Calculated properties

the study of adsorption in BEEF-vdW (on RPBE's structures) predicts that a (105)-oriented Al2Y surface (space group I41/amd, #141) (slab: large) has a Bayesian error estimate σ for the adsorption energy of oxygen (BEEF-vdW) of 0.41 eV.